- K2Nb2Si3O12 (C2/c): r2SCAN formation energy per atom -2.85 eV per atom